Computed values

crystal, space group, system, method, typical distance from Ar to the nearest Ar [Å], typical distance from Ar to the nearest W [Å], typical distance from W to the nearest W [Å]
wolfram, "Im-3m, No. 229", "Ar randomly substituted for W, 6.0 for every 100 atomic sites of the perfect crystal", PBEsol, 2.95, 2.58, 2.68